Simulation summary

Task: estimate the r2SCAN+rVV10 result for one H2O molecule in OSG network (SiCOH) of composition Si₂₇C₁₈O₄₅H₅₄ with 1.5 silicon atoms per CH3 group (at one cell's bottleneck, centred 2 Å from the nearest atom of the undisturbed glass, closest contact H to H 2.08 Å, at the transition state) (remark: the glass is a bond-switching model; a lower path may be missing).
Answer: net molecular charge (Bader) -0.01 e, max. bond length (molecule) 0.968 Å, max. glass-atom displacement 1.40 Å and distortion energy of the glass matrix 0.22 eV

Task: estimate the r2SCAN+rVV10 result for one CH4 molecule in amorphous SiCN:H dielectric whose H atomic fraction is 21% (represented by Si₄₆N₃₂C₂₆H₂₈) (at one cell's bottleneck, in a ring of 10 Si, 4 C and 6 N atoms, centred 1.18 Å from the nearest atom of the undisturbed glass, closest contact H to H 1.65 Å, at the transition state) (remark: the glass is a bond-switching model; for the intact gas, which may also react with the glass).
Answer: net molecular charge (Bader) -0.01 e, max. bond length (molecule) 1.088 Å, max. glass-atom displacement 1.26 Å and distortion energy of the glass matrix 1.36 eV

Task: estimate the r2SCAN+rVV10 result for one H2 molecule in reduced-density amorphous SiO₂ (at one cell's bottleneck, in a ring of 8 Si and 8 O atoms, centred 2.79 Å from the nearest atom of the undisturbed glass, closest contact H to O 2.58 Å, at the transition state) (remark: the glass is a bond-switching model).
Answer: net molecular charge (Bader) 0.00 e, intramolecular bond length 0.744 Å, max. glass-atom displacement 0.07 Å and distortion energy of the glass matrix 0.00 eV

Q: What does r2SCAN+rVV10 give for one H2O molecule in hydrogenated a-SiC containing 42 atom % H (Si₄₀C₄₄H₆₀ supercell) (at one cell's bottleneck, in a ring of 9 Si and 9 C atoms, centred 1.56 Å from the nearest atom of the undisturbed glass, closest contact H to H 1.46 Å, at the transition state) (remark: the glass is a bond-switching model; a lower path may be missing)?
A: The net molecular charge (Bader) is -0.03 e, the max. bond length (molecule) is 0.979 Å, the max. glass-atom displacement is 0.24 Å and the distortion energy of the glass matrix is 0.40 eV.